DFT results

tetragonal Hf3TiPd2 (P4mm) by r2SCAN+rVV10 -> formation enthalpy -0.5 eV per atom
Sc2Ga2AlN5 (R3m) by r²SCAN -> CBM effective mass 0.25 mₑ
Ge2S3 (R-3), -2% uniaxial strain along [0001] by LDA -> calculated band gap E_g 0.2 eV
BeCu2GeTe4 (I-42m), on the lattice of BeCu2SiTe4 by mBEEF -> calculated band gap E_g 0.0 eV
tetragonal Ti4IrAg (P4/mmm), at 2 gigapascals by vdW-DF3-opt2 -> calculated band gap E_g 0.0 eV
Pb2CGe (P63mc) by HSE06 -> mean atomic volume 25 Å3/atom
tetragonal Cr2PtAu5 (I4/mmm) by PBEsol -> density of states N(E) averaged over approximately E_F ± 0.2 eV 0.540 states/eV per atom, spin polarization ratio near the Fermi energy 61.43 %, isotropic shear modulus μ (Hill approximation) 44.12 GPa, E_Hill 122.0 GPa, single-crystal elastic constant C11 219.6 GPa, single-crystal elastic constant C12 139.8 GPa
tetragonal BaNi2SbAs (I4mm) by LDA -> density of states N(E) averaged over approximately E_F ± 0.2 eV 0.712 states/eV per atom
hexagonal V2CSn (P63/mmc), at the lattice parameters of V2CGe by HSE06 -> calculated band gap E_g 0.0 eV
tetragonal SrMg2Sb2 (I4/mmm) by PBEsol+D3(BJ) -> maximum zone-centre phonon frequency ω_max of the modelled cell 320.9 1/cm
trigonal ScInAl2O6 (P-3m1) by PBEsol -> directional harmonic mean hole mass ⟨1/m_h*⟩⁻¹ 1.566 mₑ, isotropic shear modulus μ (Hill approximation) 96.96 GPa, E_Hill 250.5 GPa, single-crystal elastic constant C11 310.9 GPa, single-crystal elastic constant C12 150.3 GPa
monoclinic Sr6Bi3IBr2 (C2/m) by HSE06 -> minimum distance from Sr to its nearest neighbors 3.258 Å, longest Sr–X distance (X = first-shell neighbor) 3.567 Å
Z-phase TaCrN (P4/nmm), biaxially strained by +1% in the (100) plane by PBEsol -> mean atomic volume 11 Å3/atom
trigonal MgCd2S3 (P-3m1), biaxially strained by -1.5% in the (0001) plane by r2SCAN+D4 -> strain energy 4.582 meV atom⁻¹, mean biaxial stress (tension positive) -2.403 GPa
trigonal MgLaNi2P2 (P-3m1) by PBEsol -> resistivity–mean free path product in the basal plane 15.28 10⁻¹⁶ Ω m², c-axis resistivity scaling figure of merit (ρ_0λ) 14.02 10⁻¹⁶ Ω m², Poisson's ratio (Voigt–Reuss–Hill average) 0.285, polycrystalline longitudinal elastic wave velocity v_l 5.836 km/s, v_t (polycrystal) 3.199 km/s, Debye temperature derived from elastic moduli 425.2 K
InO (I4/mmm) by HISS -> calculated band gap E_g 2.4 eV